LaYbAlO4 (I4mm); r2SCAN; energy of formation -3.46 eV/atom
ScTiTa2CN3 (P3m1); r2SCAN; energy of formation -1.57 eV/atom
VReO6 (P1); r2SCAN; energy of formation -1.98 eV/atom
BaMgBeP₂ (barium magnesium beryllium phosphide) (P3m1, trigonal); r2SCAN; energy of formation -0.84 eV/atom
F₅TeTl (P1, triclinic); r2SCAN; energy of formation -2.21 eV/atom
Ar₂BiF₆Mo (Fm3̄m, cubic); r2SCAN+U; energy of formation -2.10 eV/atom
ZnAl₂Te₄ (zinc aluminum telluride) (Pc, monoclinic); r2SCAN; energy of formation -0.57 eV/atom
CsSrI₃ (cesium strontium iodide) (Pnma, orthorhombic); r2SCAN+rVV10; energy of formation -1.91 eV/atom
BC₃N₃Ni (Imma, orthorhombic); r2SCAN; energy of formation 0.19 eV/atom
intermetallic LaCd₄Bi₄ (C2/m, monoclinic); r2SCAN; energy of formation -0.25 eV/atom
Cs₂NiReO₆ (cesium nickel rhenium oxide) (P1̄, triclinic); r2SCAN+U; energy of formation -1.75 eV/atom
CoCl₂·2H₂O (Cmce, orthorhombic); r2SCAN; energy of formation -1.03 eV/atom; vs experiment: CoCl2(H2O)2 (C2/m): formation enthalpy = -220.6 kcal/mol (298.15 K)
ordered WI₁.₅Cl₁.₅ (P6̄2m, hexagonal); r2SCAN+U+rVV10; energy of formation -0.56 eV/atom
CoF₈Ge (P1̄, triclinic); r2SCAN+U; energy of formation -2.13 eV/atom
FeNiSi₂ (iron nickel silicide) (Fm3̄m, cubic), no spin; r2SCAN; energy of formation -0.12 eV/atom
NaVWCl₆ (sodium vanadium tungsten chloride) (P312, trigonal); r2SCAN+U+rVV10; energy of formation -1.45 eV/atom